Calculated properties

PdNiLi₄As₄(100) surface (space group C2/m), 18.9 Å thick film by GGA-PBEsol => work function 3.4 eV
CoRh(001) surface (space group C2/m), 15.8 Å thick film by GGA-PBEsol => work function 4.9 eV